First-principles data

Hf5Sn2 (P-3m1) | r2SCAN meta-GGA | net magnetic moment μ: 0.00 μ_B/atom
Sc3Se (P-6m2) | r2SCAN meta-GGA | net magnetic moment μ: 0.44 μ_B/atom
Co4GaY4 (C2/m) | r2SCAN meta-GGA (remark: the magnetic order is undecided) | net magnetic moment μ: 0.37 μ_B/atom
F7Sb2 (P21/m) | r2SCAN+rVV10 | net magnetic moment μ: 0.00 μ_B/atom
Ag2Al2TeSe3 (C2) | r2SCAN meta-GGA | net magnetic moment μ: 0.00 μ_B/atom
TmMoO4 (P-1) | r2SCAN meta-GGA (remark: 4f moments left out) | net magnetic moment μ: 0.00 μ_B/atom
Ga3InN4 (Cm) | r2SCAN+rVV10 | net magnetic moment μ: 0.00 μ_B/atom
Ag8Cd4CoSn3Se12S4 (Cm) | r2SCAN+rVV10 | net magnetic moment μ: 0.03 μ_B/atom
BiSe3Y6 (P21/m) | r2SCAN meta-GGA | net magnetic moment μ: 0.00 μ_B/atom
FeNb3S6 (P6322) | r2SCAN meta-GGA | net magnetic moment μ: 0.00 μ_B/atom
ISSm (R-3m) | optB86b-vdW (remark: 4f moments left out) | net magnetic moment μ: 0.00 μ_B/atom
Cu2Ga2Se3Te (C2) | r2SCAN+rVV10 | net magnetic moment μ: 0.00 μ_B/atom
GeHg4Mg7S16Zn4 (I-4) | r2SCANh | net magnetic moment μ: 0.00 μ_B/atom
Ba8Cu8O19 (P1) | r2SCAN meta-GGA (remark: the magnetic order is undecided) | net magnetic moment μ: 0.06 μ_B/atom
AsLa2Sn (Cmcm) | r2SCAN meta-GGA | net magnetic moment μ: 0.00 μ_B/atom
orthorhombic BeSiN2 (Pna21) | r2SCAN+rVV10 | net magnetic moment μ: 0.00 μ_B/atom
Ba4Ge2O (P21/m) | r2SCAN+rVV10 | net magnetic moment μ: 0.00 μ_B/atom
glaserite-type NaO8Rb3Ru2 | r2SCAN meta-GGA | net magnetic moment μ: 0.00 μ_B/atom
Pt8V (I4/mmm) | r2SCAN+rVV10 (remark: the magnetic order is undecided) | net magnetic moment μ: 0.01 μ_B/atom
B2Na2O10Sc2Te (P21/c) | r2SCAN meta-GGA | net magnetic moment μ: 0.00 μ_B/atom
CaMg28Cd2ZnO32 (I4/mmm) | r2SCANh | net magnetic moment μ: 0.00 μ_B/atom
Ag2GeIn2S6 (Cc) | r2SCAN meta-GGA | net magnetic moment μ: 0.00 μ_B/atom
Cl2NbSe2 (P-1) | r2SCAN+rVV10 | net magnetic moment μ: 0.00 μ_B/atom
Bi4Gd2Zn (P-4m2) | r2SCAN+rVV10 | net magnetic moment μ: 0.00 μ_B/atom
YAl7Te16O44 (P1) | r2SCANh | net magnetic moment μ: 0.00 μ_B/atom
As2NbTi3 (I4mm) | r2SCAN meta-GGA | net magnetic moment μ: 0.00 μ_B/atom
Bi2S5Se (Cmcm) | r2SCAN+rVV10 | net magnetic moment μ: 0.00 μ_B/atom
Ag3SnTe3 (P21/c) | r2SCAN+rVV10 | net magnetic moment μ: 0.00 μ_B/atom
Ag3AuLa (P21/m) | r2SCAN meta-GGA | net magnetic moment μ: 0.00 μ_B/atom
GeP4SiZn2 (I-4) | r2SCAN+rVV10 | net magnetic moment μ: 0.00 μ_B/atom
Ba24FeSn7O40 (C2) | r2SCANh (remark: the magnetic order is undecided) | net magnetic moment μ: 0.06 μ_B/atom
Sc5Te4 (I4/m) | r2SCAN meta-GGA (remark: the magnetic order is undecided) | net magnetic moment μ: 0.47 μ_B/atom